First-principles data

When the (110) surface of LiBi3O4At2 (Amm2) (7.9 Å film) is calculated with DFT-PBEsol, the ionization energy is 4.4 eV.
We ran DFT-PBEsol on tetragonal Mn2Fe4Pt3Ni3 (P4mm) (remark: doubtful: differences from other cells or methods may come from unequal k-meshes, smearings or other settings) and found that its largest spin moment on one atom is 3.337 μB.
We ran DFT-PBEsol on substitutional Sn on the As site in monoclinic FrAu2As (P2_1/m) (1 out of 8) and found that its mean distance from the doped site to its 4 nearest neighbours is 2.637 Å and its change in volume per atom is 0.129 %.
When substitutional P on the O site in ilmenite LiNbO3 (1 out of 24) is calculated with SevenNet-0 (machine-learned potential), the substitution energy is 5.2 eV.